rev-vdW-DF2 run on hydroxylated monoclinic HfO2(-111), with 2.3 terminal OH and 2.3 bridging OH per nm², band of the antisymmetric Ru-C stretch of CH bonded to two C and Ru (one mode per cell) at the reacting site after the step O-H* + RuCp2 → O-Ru(C5H5)* + CpH, 1.3 nm² cell (remark: the product may have lower forms) finished: mean length of the stretching bonds = 2.152 Å
r2SCAN+rVV10 run on (0001) face of 4H-SiC with each surface silicon capped by a single OH group, band of the Si-O stretch of OH bonded to Si (the higher in wavenumber of 2 such; one mode per cell) at the reacting site before the step O-H* + HfCl4 → O-HfCl3* + HCl, slab model with a cell area of 1.0 nm² (remark: an idealized termination) finished: mean length of the stretching bonds = 1.654 Å, Cartesian force constant between the bond's two atoms (along the bond) = 23.5 eV/Å²